Calculated properties

| crystal | space group | system | functional | remark | result |
|---|---|---|---|---|---|
| NiAu$_4$Sn$_{10}$ | R$\bar{3}$m | - | PBEsol | - | D(E) averaged from about 0.4 eV below to about 0.4 eV above E$_F$ 0.465 states/eV per atom; modulus of rigidity (Hill average) 7.27 GPa; E$_{Hill}$ 21.16 GPa; elastic stiffness constant C$_{11}$ 95.40 GPa; elastic stiffness constant C$_{12}$ 72.48 GPa; elastic stiffness constant C$_{13}$ 68.83 GPa |
| Cr$_2$AgSe$_4$ | I4$_1$/amd | Pd substitutional on Ag ($\mathrm{Pd_{Ag}}$), 1 out of 4 | vdW-DF-C09 | - | D(E) averaged from about 0.4 eV below to about 0.4 eV above E$_F$ 0.426 states/eV per atom; spin polarization near the Fermi level 51.55 %; net magnetic moment of the simulation cell (spin only) 20.68 μB; largest single-site spin moment (m$_{max}$) 2.772 μB |
| NbGe2 | P6422 | neutral Ge vacancy, 27-atom cell | r2SCAN | - | D(E) averaged from about 0.4 eV below to about 0.4 eV above E$_F$ 0.363 states/eV per atom |
| LuCuO$_3$ | Pnma | (100) facet, slab thickness = 9.1 Å | HSE06 | - | theoretical VBM–CBM gap 1.76 eV |
| ZrCuSn | P63mc | neutral Zr vacancy, 36-atom cell, from the pure elements | LDA | doubtful: it includes the strain energy of another functional's geometry | formation enthalpy 1.98 eV |
| SrMg$_2$CrN$_4$ | Pmn2$_1$ | (110) facet, slab thickness = 8.8 Å | HSE06 | - | electron affinity χ 0.95 eV |
| Na3Ba3AsSb2 | - | (10-10) film, about 7 Å thick (on the ordered crystal's own axes) | PBEsol | - | lattice parameter a 4.932 angstrom; length of lattice vector b 8.317 angstrom; mean nearest-neighbour distance 3.203 angstrom; vertical distance between the top and bottom atoms 5.717 angstrom |
| Y$_2$ScInN$_4$ | Pmm2 | - | MACE-MPA-0 (machine-learned potential) | - | ΔH$_f$ -1.24 eV atom⁻¹ |
| NaLi4NBr2 | R-3m | (11-20) surface, 5.7 Å film | r2SCAN+D3(BJ)-ATM | - | theoretical minimum direct band gap 1.916 eV |
| Ba$_2$NiPtO$_6$ | P3m1 | - | optB88-vdW | doubtful: it includes the strain energy of another functional's geometry | ΔH$_{mix}$ relative to BaNiO$_3$ (P63mc) and BaPtO$_3$ (P63mc) 2.149 meV atom⁻¹ |
| Co$_3$AuSn$_2$ | - | (10-10) film, thickness ≈ 11 Å, indices referred to the ordered cell, In substituted for the outermost Sn | PBEsol | - | mean nearest-neighbour distance 2.551 angstrom; vertical distance between the top and bottom atoms 10.10 angstrom; nearest-neighbour separation between a substitutional atom and the host film 2.600 angstrom |
| TaNiP | Pnma | (100) facet, slab thickness = 12.1 Å | r2SCAN+rVV10 | - | D(E) averaged from about 0.2 eV below to about 0.2 eV above E$_F$ 0.540 states/eV per atom |
| PtNi$_6$Zn$_2$ | C2/m | (100) facet, slab thickness = 11.3 Å | HISS | - | total magnetic moment per atom 0.61 Bohr magnetons per atom |
| Mg2Ir3Zn6 | - | (100) film, about 9 Å thick (on the ordered crystal's own axes), with In for the outermost Mg | HSE06 | - | D(E) averaged from about 0.2 eV below to about 0.2 eV above E$_F$ 0.352 states/eV per atom |
| MgCd$_7$Te$_8$ | Cm | S substitutional on Te ($\mathrm{S_{Te}}$) (site 3 of 8), 1 out of 24 | r2SCAN | - | theoretical max. energy gap near E$_F$ 1.198 eV; theoretical occupied-unoccupied gap 1.198 eV |
| Pt$_2$CuAl | I4/mmm | (100) facet, slab thickness = 8.0 Å | HSE06 | - | theoretical VBM–CBM gap 0.00 eV |
| Fe$_7$B$_3$ | P6$_3$mc | C substitutional on B ($\mathrm{C_{B}}$), 1 out of 12 | r2SCAN | doubtful: it includes the strain energy of another functional's geometry | substitution energy 1.05 eV |
| TaVMo$_2$O$_{11}$ | R3m | sheet, 1 ML | TASK | - | theoretical minimum direct band gap 2.052 eV |
| Hg$_3$Zn$_2$Te$_5$ | Imm2 | (100) facet, slab thickness = 6.7 Å | r2SCAN | - | theoretical minimum direct band gap 1.386 eV |
| Nb$_2$WSi$_4$Ge$_2$ | C2 | - | r2SCAN | - | ΔH$_f$ -0.32 eV atom⁻¹ |
| Ta$_2$V | P4/mmm | - | PBEsol | - | D(E) averaged from about 0.4 eV below to about 0.4 eV above E$_F$ 1.458 states/eV per atom; modulus of rigidity (Hill average) 57.87 GPa; E$_{Hill}$ 158.5 GPa; elastic stiffness constant C$_{11}$ 287.5 GPa; elastic stiffness constant C$_{12}$ 158.6 GPa; elastic stiffness constant C$_{13}$ 160.0 GPa |
| Nb4AsP3 | Pmm2 | neutral Nb vacancy (site 6 of 6), 32-atom cell | optB88-vdW | - | theoretical occupied-unoccupied gap 0.000 eV |
| La$_3$Pt$_2$NiSn$_3$ | P$\bar{6}$2m | - | HSEsol | - | theoretical VBM–CBM gap 0.00 eV |
| Ba$_2$CuAsO | P2$_1$/m | - | AM05 | - | theoretical VBM–CBM gap 0.53 eV |
| Th2S2SeH2 | - | Bi substituting for Se in a sheet, 1 in 4 | r2SCAN+D4 | - | work function φ 6.69 eV |
| Hf$_2$TiAl$_3$ | P6$_3$/mmc | - | MACE-MPA-0 (machine-learned potential) | - | modulus of rigidity (Hill average) 73.79 GPa; E$_{Hill}$ 186.6 GPa; elastic stiffness constant C$_{11}$ 227.1 GPa; elastic stiffness constant C$_{12}$ 78.76 GPa; elastic stiffness constant C$_{13}$ 87.53 GPa; elastic stiffness constant C$_{33}$ 226.3 GPa |
| YNi$_2$Ge | P6$_3$/mmc | - | MACE-MPA-0 (machine-learned potential) | - | volume 16.6 Å³ per atom |
| Sc$_3$InS$_6$ | R3 | - | HSE06 | - | lattice parameter a 6.493 angstrom; c 17.56 angstrom |
| Rb$_3$CrH$_6$ | Fm$\bar{3}$m | neutral vacancy on the Rb sublattice ($\mathrm{V_{Rb}}$) (12-fold site), periodic cell with 40 atoms | PBEsol | - | average outward displacement of the defect's nearest neighbors 0.213 angstrom; maximum displacement of a host atom from its unrelaxed position 0.276 angstrom |
| Pb$_4$SnS$_4$Se | Cm | (010) facet, slab thickness = 4.2 Å | HSE03 | - | theoretical minimum direct band gap 2.126 eV |
| ZrNb$_4$Mn$_5$ | P4/mmm | (110) facet, slab thickness = 8.6 Å | MS-PBEl | - | D(E) averaged from about 0.2 eV below to about 0.2 eV above E$_F$ 0.741 states/eV per atom; spin polarization near the Fermi level -31.40 %; largest single-site spin moment (m$_{max}$) 2.612 μB |
| RuNi$_5$ | Pmmn | (010) facet, slab thickness = 3.7 Å | r2SCAN+rVV10 | - | work function φ 4.33 eV |